{"compound": "rhombohedral Sc2GeTe (10-14)", "space_group": "R-3m", "method": "r2SCAN+rVV10", "surface energy σ [J/m^2]": 0.8}